Calculated properties

[ωB97X-D3(BJ)] gaseous RuH3⁻, singlet, anion of: ruthenium trihydride (remark: a ground state's spin is unsure): harmonic normal-mode frequency no. 1 of 6 counted from the lowest = 500 cm-1, harmonic normal-mode frequency no. 2 of 6 counted from the lowest = 500 cm-1, harmonic normal-mode frequency no. 3 of 6 counted from the lowest = 703 cm-1, harmonic normal-mode frequency no. 4 of 6 counted from the lowest = 1842 cm-1, harmonic normal-mode frequency no. 5 of 6 counted from the lowest = 1842 cm-1, harmonic normal-mode frequency no. 6 of 6 counted from the lowest = 1930 cm-1
[RPBE + transition-state theory with r2SCAN vibrations] Mo₃Si in Pm3̄n, cubic, no deviation from stoichiometry (remark: the same calculation in r2SCAN missed its lab check on diffusion in compounds; a lower path may exist): -d ln D/d(1/k_BT) at 300 °C, D being the net-transport (not tracer) diffusivity of Si = 4.88 eV, log₁₀(D / cm² s⁻¹) for net Si transport at 100 °C (non-tracer) = -65.3, log₁₀(D / cm² s⁻¹) for net Si transport at 300 °C (non-tracer) = -42.3, log₁₀(D / cm² s⁻¹) for net Si transport at 400 °C (non-tracer) = -35.9
[r2SCAN with HSE06 band edges + a hydrogenic model with r2SCAN's band mass] WO₃ in P2₁/c, monoclinic, Asᵢ, under the most favourable growth conditions for the dopant, Δμ_As = 0 eV relative to the elemental phase (remark: a lower state may be missing; not checked against measurements): formation energy at the VBM for charge state +2 = -4.34 eV, formation energy at the VBM for charge state +1 = -1.28 eV, formation energy at the VBM for charge state 0 = 1.81 eV
[HISS + one-dimensional multiphonon theory with HSE06 coupling] HfSiO₄ in I4₁/amd, tetragonal, Va_Hf, total spin moment of 1 μB in the +1 charge state and 0 μB in the 0 charge state (remark: near or past the s-wave limit, so it only shows fast capture; such values missed their lab check badly, and real capture can be far faster): σ_p(T = 300 K) for direct multiphonon capture of a hole at a defect of charge 0 = 3.5e-14 cm²
[transition-state theory on r2SCAN+rVV10] clean (111) surface of copper, reaction Hf(NO3)4 → HfN4O12* (with its ring open) at a full inhibitor layer of aniline (bound by aniline → C6H6N* + ½ H2; 5.4 per nm²), cell footprint 1.48 nm², gas pressure set to 10 Pa (remark: not checked against measurements; a surface atom is drawn up, over an unknown barrier; an unconfirmed saddle; its electronic state is in doubt; the product can fall back, so it assumes a further step that takes 1 s; with estimated vibrations): log10(net TOF / s⁻¹) at 150 °C, without competing reactions = -14.7, log10(net TOF / s⁻¹) at 250 °C, without competing reactions = -14.6, log10(net TOF / s⁻¹) at 350 °C, without competing reactions = -14.5
[r2SCAN+rVV10] Pca21-phase Hf₀.₅Zr₀.₅O₂ doped with 12.5% Al and 6.25% Ce (cation-site basis) and containing 3.12% compensating O vacancies (O-site basis), stress-free, one Hf₁₃Zr₁₃Al₄Ce₂O₆₂ SQS, monodomain, 1 = long axis, 3 = polarization direction with fluorite as the nonpolar reference (remark: not checked against measurements): e33 = -2.12 C/m2, e31 = -1.42 C/m2, e32 = -2.30 C/m2, e15 = -0.06 C/m2, e24 = 0.72 C/m2
[ωB97M-V/SMD//B3LYP-D4] scission of the Si-N bond of SiF₃-N(SiH₃)₂ (a Si3N4 model cluster) by NH₂O⁻ in aqueous solution, 1 M etchant, 3 more waters treated explicitly, associative channel (remark: this method missed its lab check; in ωB97M-V/SMD it lies below a neighboring minimum, so is no barrier from that side): free energy of the sixth transition state (Si-N bond breaking) relative to the isolated reactants at 25 °C = -71.5 kJ/mol
[hybrid DFT (HSE06)] ZrHfO₄ in Pc, monoclinic, Si_Hf, polar orthorhombic phase, Hf and Zr in alternate (001) planes, charge +1, spin 1/2, about C1 symmetry, nucleus: Zr with 7 O at 2.10 to 2.22 Å, 2.14 Å from the atom with the most spin: ⁹¹Zr nuclear quadrupole coupling constant (NQCC) = 18.2 MHz, quadrupolar asymmetry parameter η_Q = 0.81, local spin population from Voronoi analysis = -0.008 electrons, l = 0 projected spin population in the atom's PAW sphere = -0.002 electrons, atomic d spin population ρ_d (PAW sphere) = -0.007 electrons
[PBEsol on HSE06 geometries] rutile TiO2 in P42/mnm, Cu on Ti's site, charge +2, spin 5/2, about C1 symmetry, nucleus: Cu with 6 O at 1.95 to 1.97 Å, part of the defect and with the most spin (remark: transition-metal guests' couplings missed their lab check; a lower, rearranged state exists; not a gapped ground state in this method; much of the isotropic part may be the PAW potential's error; the orbital term is left out, and may be large): ⁶³Cu isotropic hyperfine constant = -91.1 MHz
[LC-ωPBE-D3(BJ)/SMD//B3LYP-D4] the aqueous cleavage of the Si-N bond of Si(OH)3-NH2 (a cluster model of silicon nitride) by OH⁻, no further explicit waters, etchant at 1 mol/L, associative path (remark: this method missed its lab check; with so few waters the separated reactants lie too high, so the etchant seems too reactive): Gibbs free energy of the reactant complex relative to the separated reactants at 25 °C = -42.0 kJ/mol, free energy of the Si–O bond-forming transition state TS1 relative to the isolated reactants at 25 °C = 46.0 kJ/mol, Gibbs free energy change for forming the intermediate adduct from the separated reactants at 25 °C = -13.9 kJ/mol, free energy of the product complex with respect to the isolated reactants at 25 °C = -77.5 kJ/mol
[PBE0-D3(BJ)] gas-phase reaction AlMe2(OtBu) → AlMe(OtBu) + Me (remark: not checked against measurements): bond dissociation enthalpy (BDE) at 298 K = 331.4 kJ/mol, entropy of reaction, ΔS_rxn (T = 298 K, P = 1 bar) = 155 J/(mol K)
[r2SCAN on PBEsol geometries] RuSi in Pm-3m, randomly placed Si vacancies, 2.8 per 100 lattice sites, or 6% of the Si sites: approximate Si share of the projected DOS at the Fermi level = 16 %, approximate Ru share of the projected DOS at the Fermi level = 84 %
[HSE06-D3//r2SCAN+rVV10] PH3 adsorbed on bare Ge(100), with buckled dimers (p(2×2)), coverage 0.78 per nm², intact (remark: the same calculation in r2SCAN+rVV10 missed its lab check): E_ads (negative for stable adsorption) = -1.13 eV
[r2SCAN + transition-state theory] interstitial hydrogen in amorphous indium gallium zinc oxide (In:Ga:Zn = 3:1:1), realization no. 8 of the 168-atom cell (remark: a learned potential made the glass; the activation energy is too high, to judge by measurements): activation energy for defect diffusion (charge +1, 100–400 °C) = 1.46 eV, log10 D_0 (cm²/s), q = +1, 100–400 °C = -0.4
[r2SCAN (VASP)] GaP in F4̄3m, cubic, Ge substituting for P at the (111) coherent twin boundary, rotational twin, -1 charge state, energy zero at its bulk site on the lower-energy side of the polar interface (remark: not checked against measurements; uncertain by about 0.005 eV from the potential step across the fault): site energy at 1.2 Å from the fault center toward the cation face (hexagonal stacking) = 0.001 eV, site energy E_site in cubic (ABC) stacking at a distance of 2.0 Å from the central plane of the fault in the anion-face direction = 0.004 eV, segregation energy in a cubic-stacked layer 4.3 Å from the fault centre towards the cation face = -0.001 eV, site energy E_site in cubic (ABC) stacking at a distance of 5.1 Å from the central plane of the fault in the anion-face direction = 0.003 eV, segregation energy in a cubic-stacked layer 7.5 Å from the fault centre towards the cation face = 0.000 eV
[binary-encounter-Bethe (BEB) theory on Hartree-Fock orbitals with an ωB97M-V threshold] gaseous NCl, name: nitrogen monochloride (remark: not checked against measurements): Maxwellian electron-impact ionization rate coefficient at T_e = 2 eV = 6.6e-17 m³/s, Maxwellian electron-impact ionization rate coefficient at T_e = 3 eV = 6.5e-16 m³/s, Maxwellian electron-impact ionization rate coefficient at T_e = 5 eV = 4.9e-15 m³/s, Maxwellian electron-impact ionization rate coefficient at T_e = 10 eV = 2.8e-14 m³/s
[r2SCAN + Kubo-Greenwood on PBEsol geometries] AlNi in Pm3̄m, cubic, random distribution of interstitial hydrogen, c = 11.8/100 per lattice site, no phonons, direction-averaged (remark: not checked against measurements): ρ_res = 15.7 uOhm cm, residual resistivity per unit defect concentration = 1.3 μΩ cm per % of sites
[r2SCAN+rVV10] (1̄11) face of β-ZrF₄, reaction Zr* + F* + HBr(g) → ZrBr* + HF(g) at a top Zr atom (originally bonded to 6 F), periodic surface cell, 1.80 nm² in area (remark: not checked against measurements): reaction energy of ligand uptake = 0.27 eV
[rev-vdW-DF2] dissociation of adsorbed C₂H₂ into adsorbed CHC and H on CH₃C-precovered Rh(111) (4.0 CH₃C per nm²), slab area 1.01 × 10⁻¹⁴ cm² per cell (remark: not checked against measurements): ΔE_r (each adsorbed species calculated separately) = 0.27 eV
[ωB97M-V//ωB97X-D3(BJ)] loss of O⁻ from PO(OH) on gas-phase electron attachment to leave neutral P(OH) (remark: not checked against measurements): minimum energy thermochemically required for the reaction at 0 K = 5.74 eV
[DFT (r2SCAN)] Si substituting for Al at the metastable form of the coincidence interface of RuAl(110) with O-terminated α-quartz SiO2(0001), solute on an Al site, 2.7 Å from the interface, 1.26 nm²/solute, 10:6 matched surface cells, rotated 0°, SiO₂ strained by 1.1%/-1% (remark: not checked against measurements; an idealized interface, with no sites tried inside the SiO2; the partner has distorted; the clean interface may be only metastable; may not be fully relaxed; the host has moments that may be an artifact; the interface was relaxed in a higher electronic state): segregation energy from substitutional solution in the RuAl bulk (negative when the solute is bound) = 0.14 eV
[HSE06 + transition-state theory with a kT/h prefactor] oxygen vacancy (V_O) close to the interface between amorphous HfO₂ and amorphous InGa₃Zn₂O₈, 2.0 Å into the amorphous HfO2 from interface 1, total charge +2, reaction: H in the O vacancy + H on a nearby anion → the vacancy + H2 (remark: one path at one site in one model; not checked against measurements): log10(k_f/s⁻¹) with zero-point energy correction at 125 °C = 3.9, log10(k_f/s⁻¹) with zero-point energy correction at 400 °C = 7.8, log10 of the backward rate constant in s⁻¹, including ZPE correction, at 125 °C = 6.5, log10 of the backward rate constant in s⁻¹, including ZPE correction, at 400 °C = 9.4
[rev-vdW-DF2//r2SCAN+rVV10] (101̄4)-oriented NiCl₂ surface, reaction Ni(PF3)2* + 2 Cl* → Ni vacancy + NiCl2(PF3)2(g) at a top Ni atom (originally bonded to 5 Cl), periodic surface cell, 1.44 nm² in area (remark: not checked against measurements; another spin state is close in energy): energy change on desorption of the etch product = 1.08 eV
[rev-vdW-DF2//r2SCAN+rVV10] (2×1)-reconstructed Si(100) carrying one F on every dimer atom, etch step (*Si)SiF3 + *Si-F → *Si + *Si + SiF4(g) (SiF4 leaving, with a neighbour's F; once the site has reacted with 2 F2), periodic surface cell, 1.18 nm² in area (remark: r2SCAN+rVV10 missed its lab check on desorption): ΔE_r for forming the separated products = 0.60 eV, desorption energy of the volatile product = 0.31 eV
[LAK on r2SCAN geometries] amorphous InGaZnO4 (cooled at 3 K/ps), In atom (neighbours O at 2.05, 2.16, 2.18, 2.27 and 2.32 Å; H at 2.02 Å; nearest metal Ga at 3.06 Å; 2.02 Å from the defect) at interstitial H (charge 0; as H on metal; nearest metals In at 2.0 Å, Ga at 2.1 Å, Ga at 2.7 Å, Ga at 2.7 Å and In at 2.8 Å) (remark: a learned potential made the glass; the structure isn't a minimum in HSE06; this form is never the stable one in HSE06): site-projected s spin magnetisation (PAW sphere) = -0.007 electrons, p-electron spin moment of the atom within its PAW sphere = 0.002 electrons, n_d↑ − n_d↓ in the atom's PAW sphere = 0.017 electrons
[r2SCAN with semicore states] amorphous In-Ga-Zn-O (In:Ga:Zn = 1:1:2), Zn atom (bonded to 5 O at 2.01 to 2.24 Å), quenched structure 4, no defects (remark: such values missed their lab check; a learned potential made the glass): ⁶⁷Zn quadrupole coupling C_Q (eQV_zz/h) = -8.5 MHz
[transition-state theory with Eckart tunneling on ωB97M-V//ωB97X-D3(BJ)] gas-phase reaction Mo(CO)5 + SiH3OH → MoH(OSiH3)(CO)5, second reactant: a molecular model of a lone silanol, in its smallest model; surface modeled: silica (remark: not checked against measurements): decadic logarithm of the reaction rate constant in cm³ per molecule per second at 100 °C in the high-pressure limit = -25.3, decadic logarithm of the reaction rate constant in cm³ per molecule per second at 200 °C in the high-pressure limit = -23.1, decadic logarithm of the reaction rate constant in cm³ per molecule per second at 300 °C in the high-pressure limit = -21.5, decadic logarithm of the reaction rate constant in cm³ per molecule per second at 400 °C in the high-pressure limit = -20.4
[optB88-vdW//rev-vdW-DF2] reaction Ru(PhEt)(chd)* → Ru(cyclo[C(CHCH3)CHCHCHCHCH])(chd)* + H* on Ru(0001) precovered with 3.8 NH per nm², 1.59 nm² cell, PhEt: ethylbenzene, chd: 1,3-cyclohexadiene (remark: the same calculation in rev-vdW-DF2 missed its lab check on clean surfaces' barriers): transition-state energy relative to the adsorbed reactant = 0.50 eV, coverage-induced shift of the transition-state energy from its clean-surface value, both relative to the gas phase = 0.73 eV
[DFT (r2SCAN)] wurtzite AlN in P6₃mc, hexagonal, Mnᵢ (remark: a lower state may be missing): no. of unpaired e⁻ (charge +4) = 3, no. of unpaired e⁻ (charge +3) = 2, no. of unpaired e⁻ (charge +1) = 0.0, no. of unpaired e⁻ (charge -1) = 2, Mn local moment for q = +4 (PAW sphere) = 2.67 μ_B, Mn local moment for q = +3 (PAW sphere) = 1.79 μ_B
[r2SCAN+rVV10] amorphous Si3N4 with 4.3 NH2 and 4.3 NH per nm², RuO4 adsorbed on a full inhibitor layer of acetic acid (bound by AcOH + NH2* → C2H3O2* + NH3; 4.3 per nm²), less one molecule per cell,, 1.16 nm² cell (remark: one patch of a glass that a learned potential made; the slab has a lower form): closest approach of the molecule's O to any surface H atom = 2.01 Å, z(Ru, precursor) − z(top heavy atom, undisturbed layer) = -0.1 Å, net Bader charge on the adsorbed molecule = -0.13 e
[RPBE + defect scattering theory] ZrSi₂ in Cmcm, orthorhombic, Fᵢ (remark: not checked against measurements; a host atom left its site as it relaxed): direction-averaged residual resistivity per atomic percent in the dilute limit = 28.8 μΩ cm per at.%
[r2SCAN with HSE06 band edges] A-La₂O₃, Wᵢ (remark: a lower state may be missing; spin-orbit coupling matters here, and is left out; less sure for a partly filled d or f shell; r2SCAN misplaces the host's 4f levels; the host's gap may be too narrow): (2+/+) thermodynamic transition level above the valence band edge = 3.33 eV, (2+/+) thermodynamic transition level below the conduction band edge = 1.95 eV, (+/0) thermodynamic transition level above the valence band edge = 3.94 eV, (+/0) thermodynamic transition level below the conduction band edge = 1.34 eV